CaMg5Se6 [C2/m], at 4 GPa by PET-MAD-S 1.6 (machine-learned potential) → volume 20.3 Å³/atom
Hf3TaPt8 [Immm] by MACE-MPA-0 (machine-learned potential) → volume 17.2 Å³/atom
Ga3AlN2As2 [Pmm2] by DFT-r2SCAN → volume 16.2 Å³/atom
Na2AsPS4 [P1], +1% uniaxial strain along [001] by PET-MAD-S 1.6 (machine-learned potential) → volume 23.6 Å³/atom
Ag3ScIn2Te6 [C2] by DFT-PBEsol → volume 32.8 Å³/atom
Y2OH4 [R-3m] by HSEsol → volume 9.4 Å³/atom
La2Al2Se [R-3m] by DFT (LDA) → volume 25.2 Å³/atom
half-Heusler HfPtGe [F-43m] by optB88-vdW → volume 19.7 Å³/atom
VCu2 [Immm] by HISS → volume 12.0 Å³/atom
BaSrNBr [R3m] by DFT-PBEsol → volume 25.6 Å³/atom
Li2AgPSe2S2 [Fmm2] by SevenNet-0 (machine-learned potential) → volume 22.5 Å³/atom
HfTeSe4 [C2/m] by rVV10 → volume 27.4 Å³/atom
LaCrO4 [I41/a] by MACE-MPA-0 (machine-learned potential) → volume 13.8 Å³/atom
CdAgScTe3 [P1] by DFT-PBEsol → volume 33.2 Å³/atom
Ba2ScRuO6 [Fm-3m] by DFT-r2SCAN (remark: not the ground state) → volume 13.5 Å³/atom
Ag8SeF6 [R-3] by DFT-r2SCAN → volume 15.5 Å³/atom
Hf3S4Te2 [C2/m], biaxially strained by -1% in the (100) plane by HSE06+D3(BJ) → volume 24.2 Å³/atom
ZrS2 [Fd-3m] by DFT-r2SCAN → volume 23.8 Å³/atom
Na2POF5 [Imm2] by DFT-PBEsol (remark: doubtful) → volume 14.8 Å³/atom
CsKClI [R3m] by DFT-PBEsol → volume 41.7 Å³/atom
In2GaAs2Sb [P-3m1] by DFT-r2SCAN → volume 23.3 Å³/atom
BaSrMgIn [F-43m] by BEEF-vdW → volume 37.8 Å³/atom
YZnSn2 [P4/nmm] by DFT-r2SCAN → volume 23.2 Å³/atom
CsPbO6I [P312] by DFT-PBEsol → volume 19.3 Å³/atom